h-boron nitride, V_B, at the measured lattice, charge -1, spin 1, about D3h symmetry, nucleus: B with 3 N at 1.43 to 1.45 Å, 3.81 Å from the atom with the most spin, mean of 3 alike; HSE06 (remark: in a test radical the isotropic part was over 25% off the all-electron value); a_iso(¹¹B) -0.77 MHz; dipolar hyperfine coupling T of ¹¹B (A∥ = a_iso + 2T) 0.28 MHz